Calculated properties

[r2SCAN ΔSCF on r2SCAN+rVV10 geometries] pristine Mo(110), C atom (in C6H18HfN3; bonded to 3 H and N; C-N 1.47 Å; one of 5 alike) of the adsorbed product of the step Hf(NMe2)4 → Hf(NMe2)3* + NMe2*, coverage 0.89 per nm² (remark: not checked against measurements; the product may have lower forms): C 1s CLS (reference: C bonded to 3 H and N in gaseous Hf(NMe2)4, adsorbate-free surface WF added) = -0.71 eV, initial-state shift ΔE_init(C 1s) relative to C bonded to 3 H and N in a free Hf(NMe2)4 molecule, corrected by adding the work function of the slab without adsorbate = 1.84 eV, final-state (screening) part of the C 1s shift (relative to C bonded to 3 H and N in gaseous Hf(NMe2)4, after adding the adsorbate-free surface's work function) = -2.55 eV
[DD-r2SCAN] bixbyite In2O3 (Ia-3, no. 206), Br(O), in its lowest form at each charge (remark: not checked against measurements): minimum principal component of the elastic dipole tensor, charge state +1, Fermi level at the valence band maximum (positive for expansion) = 12.9 eV, P2 (principal elastic dipole components ordered P1 ≤ P2 ≤ P3, positive = expansive), q = +1, EF = E_VBM = 16.3 eV, elastic dipole tensor, max. principal value (q = +1, EF at VBM, > 0 for expansion) = 26.1 eV
[DFT (PBEsol)] anatase TiO2 supercell of 16 formula units with 2 Ti replaced by Lu and 1 O vacancy, lowest arrangement found, stress-free, space group P1, the ideal anatase cell's axes a ≤ b (remark: not checked against measurements): unit-cell edge length a = 3.794 Å, lattice parameter b = 3.798 Å, lattice parameter c = 9.839 Å, V/Z = 35.45 Å³, maximum deviation of the cell angles from 90° = 0.1 deg
[harmonic transition-state theory on r2SCAN+rVV10//rev-vdW-DF2] the reaction HCN* → CH* + N* on Al-terminated θ-CuAl2(001) (remark: the same calculation in rev-vdW-DF2 missed its lab check on barriers): base-10 logarithm of the per-site reverse rate constant in s⁻¹ at 300 °C and unit coverages = -9.8, common logarithm of the reaction probability per molecule striking the surface from the gas at 300 °C = 0.0
[HSE06 on r2SCAN geometries] InGaZnO4 (amorphous, low density, 4.75 g/cm³), O atom (bonded to 2 In, 1 Ga and 1 Zn; 2.59 Å from the defect) at an O vacancy (charge 0; the missing O was bonded to 3 In and 1 Ga; nearest metals In at 2.0 Å, Ga at 2.0 Å, In at 2.2 Å, In at 2.5 Å and Zn at 3.5 Å) (remark: such values missed their lab check; a learned potential made the glass): ¹⁷O quadrupolar coupling constant C_Q = -2.16 MHz
[hybrid DFT (HSE06)] ferroelectric LiNbO3, Zn(Nb), with the pure elements as reservoirs (remark: a hybrid suits this metal reservoir poorly; not checked against measurements): ΔHf (EF = E_VBM + Eg/2) = 7.60 eV, q minimizing the formation energy E_f(q) at EF = Eg/2 above the VBM = -3 e, defect formation energy at the valence band maximum (q = +3) = 6.04 eV, defect formation energy at the valence band maximum (q = +2) = 6.33 eV, defect formation energy at the valence band maximum (q = +1) = 7.95 eV, defect formation energy at the valence band maximum (q = -3) = 15.44 eV
[rev-vdW-DF2//r2SCAN+rVV10] Si(nPr)(OMe)3 adsorbed on α-cristobalite SiO2(101) with 2.4 OSiMe3 and 2.4 OH per nm², coverage 0.61 per nm², intact (remark: not checked against measurements; distant slab atoms move, so it may depend on the cell's size; one of several forms of this termination): adsorption energy, negative when adsorption is favourable = -0.64 eV
[PBEsol on HSE06 geometries] zinc-blende GaP (F-43m), interstitial Ga, charge +2, spin 1/2, about Td symmetry, nucleus: Ga with 4 P at 2.41 Å and 6 Ga at 2.87 Å, part of the defect and with the most spin (remark: the isotropic part lacks core polarization): isotropic hyperfine parameter a(⁶⁹Ga) = 3710 MHz, anisotropic part (A∥ − a_iso)/2 of the ⁶⁹Ga hyperfine interaction = 0.00 MHz
[one-shot HSE06 on r2SCAN+rVV10 orbitals and geometries] free-standing (101) slab of monoclinic (P21/c) ZrO2 with 5 cation layers, bare (remark: not checked against measurements): surface energy σ (mean of both faces) = 1.6 J m⁻², total energy relative to the bulk m-phase (P21/c) = 806.9 meV per cation
[r2SCAN+rVV10] atomic F adsorbed on bare tetragonal SrTiO3(001), TiO2-ended, coverage 0.83 per nm² (remark: a self-trapped state could be lower; the gap nearly closes, so it's sensitive to the cell and method; the real surface's reconstruction is left out): net QTAIM charge of the adsorbate = -0.64 e, vacuum level shift upon adsorption = 0.54 eV, unsigned net spin moment of the adsorbate by Hirshfeld population analysis = 0.00 μB
[HSE06-D3(BJ)//r2SCAN+rVV10] H/Si(001)-(2×1), H-covered everywhere but the reaction site, reaction Cl* + H* → HCl(g) (recombinative desorption; both atoms leave one Ge atom) with both atoms from the first of two neighbouring top atoms that aren't dimerised (GeH-Cl and GeH-H), 2.36 nm² cell (remark: not checked against measurements): overall reaction energy, products separated = 1.49 eV, ΔE_rxn (adsorbed products, before desorption) = 1.22 eV, desorption energy of the gas-phase product = 0.27 eV
[r2SCAN ΔSCF] GaAs, H(i)-As(Ga) associate, charge +1, atom: As with 1 H at 1.53 Å, 3 Ga at 2.45 to 2.46 Å and 1 As at 3.05 Å, 1.5 Å from the defect (remark: such values missed their lab check; one k-point can split like atoms by about 0.3 eV): EB(As 3d) − EB(As 3d, perfect crystal) = 0.33 eV, initial-state component of the arsenic 3d XPS chemical shift, referenced to the defect-free host = 0.19 eV, final-state contribution to the As 3d core-level shift relative to the perfect crystal = 0.14 eV
[PBEsol on HSE06 geometries] 4H-SiC (P63mc, no. 186), O(i)-B(C) associate, 4H polytype, charge +2, spin 1/2, on the quasi-cubic site of C, about Cs symmetry, nucleus: C with 4 Si at 1.84 to 1.90 Å, 2.81 Å from the atom with the most spin, mean of 2 alike: ¹³C isotropic hyperfine parameter a_iso = 7.45 MHz, dipolar ¹³C hyperfine coupling constant T (A∥ = a_iso + 2T) = 4.84 MHz, Voronoi atomic spin population ρ = 0.044 electrons
[harmonic transition-state theory on rev-vdW-DF2] *SiH3SiH2SiH2 → *SiH3SiH2 + *SiH2 on the Si-terminated (111) facet of CoSi2 (remark: this method missed its lab check on barriers; a pose with a barely broken bond is lower): log10(kf/s⁻¹) at 200 °C = 9.8, log10(kf/s⁻¹) at 300 °C = 10.2, log10(kf/s⁻¹) at 400 °C = 10.5
[r2SCAN on r2SCAN+rVV10 geometries] amorphous SiOCN with 11% H (modelled as Si40O40N18C10H14), one H2O molecule, at one cell's bottleneck, in a ring of 9 Si, 2 C, 2 N and 5 O atoms, centred 2.24 Å from the nearest atom of the undisturbed glass, closest contact O to H 2.26 Å (remark: not checked against measurements; the glass is a bond-switching model; for the intact gas, which may also react with the glass): ETS − E_gas for permeation (TS: highest point of the easiest path through the glass, gas: free-gas reference state) = 0.25 eV, activation energy for diffusion, from the most stable site to the top of the easiest path through the glass = 0.85 eV
[ωB97M-V//r2SCAN+rVV10] Hf(NEtMe)4 adsorbed on amorphous Al2O3 with 7.2 OH per nm², coverage 0.45 per nm², intact (remark: not checked against measurements; one small patch, and a learned potential made the glass; the surface is metastable, as it has a lower form; at best metastable, as a reacted form is lower in r2SCAN+rVV10): adsorption energy, negative when adsorption is favourable = -2.08 eV
[r2SCAN-D4//ωB97X-D3(BJ)] dissociative (e,2e) reaction of gas-phase CrCl3 leading to neutral CrCl2 and the Cl⁺ ion (remark: not checked against measurements): thermochemical threshold Eth(0 K) = 16.32 eV
[PBEsol ΔSCF on HSE06 geometries] Si2N2O/Si(001), added O atom (bonded to 1 H at 0.97 Å and 1 Si at 1.59 Å with an angle of 122°; 3.9 Å into the amorphous Si2N2O from the interface) at a Si dangling bond (backed by two N and one O) with added OH (charge 0; 3.9 Å into the amorphous Si2N2O from the interface) in a stack (remark: atoms' shifts narrowly missed their lab check; one small model of the interface): ΔEB(O 1s) referenced to the average line position inside the a-Si2N2O layer without the defect = 0.17 eV, initial-state component of the O 1s binding-energy shift, referenced to the average peak position inside the pristine a-Si2N2O = -0.21 eV, O 1s final-state shift, referenced to the mean peak position in the interior of the pristine amorphous Si2N2O = 0.38 eV
[DFT (PBEsol)] B interstitial at the (011) twin boundary in MnP-type NiSi, one solute atom per 0.66 nm² (remark: not checked against measurements): most negative segregation energy from an interstitial site in bulk NiSi (negative if segregation is favoured) = -0.37 eV
[r2SCAN+rVV10] β-Si3N4(0001) with 6.0 OH and 6.0 NH per nm², inhibitor layer of trimethoxy(propyl)silane (bound by Si(nPr)(OMe)3 + H* → SiC5H13O2* + CH4O), 1.50 nm² cell, 0.7 molecules per nm² (remark: one edge is a state of the slab's back; the slab has a lower form; this layer may not form): HOMO level of the slab relative to vacuum = -5.71 eV, lowest unoccupied eigenvalue of the slab, aligned to the vacuum level = -1.02 eV
[CCSD(T)//PBE0-D3(BJ)] gas-phase reaction GeH3(OEt) → GeH4 + MeCHO (remark: not checked against measurements): reaction enthalpy at 298 K = 80.5 kJ/mol
[r2SCAN + Boltzmann transport] (110) surface of CsCl-type OsAl after random deposition of 7.9 O atoms per nm² and annealing, mean of 2 samples, 102 Å² surface cell (remark: this method missed its lab check on pure metals; the bare face reconstructs in this cell): 1 - p (0 for a specular surface) = 0.659, dρ/d(1/t) per surface in the thick-film limit, averaged over transport directions = 7.21 μΩ cm nm, surface-scattering contribution to the resistivity–thickness product per surface, thick-film limit, current along [001] = 3.42 μΩ cm nm, surface-scattering contribution to the resistivity–thickness product per surface, thick-film limit, current along [1-10] = 11.00 μΩ cm nm
[rev-vdW-DF2] SiBr3I surface species on a TaSi2(10-12) slab with silicon termination (remark: this method missed its lab check on binding energies): ΔG_ads (harmonic approximation, 200 °C, 10 Pa) = 0.75 eV, ΔG_ads (harmonic approximation, 300 °C, 10 Pa) = 1.01 eV, ΔG_ads (harmonic approximation, 400 °C, 10 Pa) = 1.27 eV
[ωB97M-V/SMD//B3LYP-D4 with no outer waters] neutral complex [B(H2PO4)(OH)2] in water, trigonal planar, singlet, ligand bound by 1 phosphoryl O, protonated at phosphoryl O ×2; ligand, in any protonation state: phosphate: Wiberg bond order from B to the ligand's phosphoryl O = 0.85, Wiberg index W_B–OH = 1.04